Calculated properties

Sc3Au2Rh (P4/mmm) / DFT-LDA (remark: doubtful: it includes the strain energy of another functional's geometry) / ΔEf: -0.87 eV/atom
orthorhombic CsBi2F7 (#65) / WC (remark: doubtful: it includes the strain energy of another functional's geometry) / ΔEf: -2.51 eV/atom
tetragonal LaY3Ag2 (#123) / MACE-MPA-0 (machine-learned potential) / ΔEf: -0.21 eV/atom
Al3InPAsSb2 (Amm2) / DFT (PBEsol) / ΔEf: -0.21 eV/atom
Ti6NbMoC4 (R3m) / SOGGA / ΔEf: -0.61 eV/atom
YNi2Ga2C (P4/mmm) / DFT (PBEsol) / ΔEf: -0.35 eV/atom
tetragonal Cs2SeF2Cl4 (#139) / DFT-LDA / ΔEf: -1.74 eV/atom
triclinic Au2CdGeSe2S2 (#1) / rev-vdW-DF2 (remark: doubtful: it includes the strain energy of another functional's geometry) / ΔEf: -0.24 eV/atom
monoclinic In2AlGaS4 (#5) / DFT (PBEsol) / ΔEf: -0.68 eV/atom
monoclinic K6Cd3O (#12) / DFT-LDA / ΔEf: -0.36 eV/atom
ZrAl2Ge (I4/mmm) / HSE06 hybrid DFT (remark: doubtful: it includes the strain energy of another functional's geometry) / ΔEf: -0.51 eV/atom
HfAuIn (F-43m) / DFT-LDA (remark: doubtful: it includes the strain energy of another functional's geometry) / ΔEf: -0.43 eV/atom